compound & symmetry & system & method & remark & result \\
\hline
amorphous 1:1:4 indium-gallium-zinc oxide & - & O atom (bonded to 1 In and 3 Zn; to 2 In and 2 Zn without the defect; 3.28 Å from the defect) at an O vacancy (charge +2; the missing O was bonded to 2 In and 2 Zn; nearest metals Zn at 2.2 Å, Zn at 2.2 Å, Ga at 2.7 Å, In at 2.8 Å and In at 2.9 Å) & HSE06 on r2SCAN geometries & such values missed their lab check; a learned potential made the glass & quadrupole coupling C_Q of ¹⁷O -3.58 MHz \\
Cl-covered Au(111) at a coverage of 1.1 Cl atoms/nm², starting from the clean surface & - & removal of one surface atom as Au(g), cell area 0.87 nm² & rev-vdW-DF2//r2SCAN+rVV10 & not checked against measurements; an upper bound & removal energy (at the easiest site found, with any ligands taken from the surface) 3.75 eV \\
reaction Zr(cyclo[C(CH2)CHCHCHCH])(CH3O)(MeCp)(CH3)* → Zr(CH3O)(MeCp)(CH3)* + cyclo[C(CH2)CHCHCHCH]* on Al-terminated D023-ZrAl3(110) & - & - & r2SCAN+rVV10//rev-vdW-DF2 & the same calculation in rev-vdW-DF2 missed its lab check; the saddle is mainly another motion than the bond's breaking & activation barrier from the adsorbed reactant 1.19 eV \\
ScAl7N8 & Cm & Bi on Sc's site, an ordered alloy & HSE06 & - & zero phonon line (hole capture at charge 0) 2.88 eV; relaxation energy (hole capture at charge 0) 0.94 eV; mean phonon energy (hole capture at charge 0) 60 meV; lower bound on the Huang Rhys factor (hole capture at charge 0) 15.8; classical barrier to nonradiative capture (hole capture at charge 0) 1.01 eV; emission peak if radiative (hole capture at charge 0) 1.94 eV \\